Simulation summary

| formula | space group | case | method | result |
|---|---|---|---|---|
| C14 Laves phase Na2K | - | - | GGA-PBEsol | C33 10.89 GPa; C44 2.70 GPa; ν_VRH 0.282; aggregate compressional wave velocity VP 3.161 km s⁻¹; isotropic aggregate VS 1.743 km s⁻¹; θD from elastic constants 160.6 K |
| CsRbSn2O3 | R-3m | -2.4% biaxial strain in the (10-10) plane, other dimensions held | GGA-PBEsol | computed band-gap energy 0.82 eV |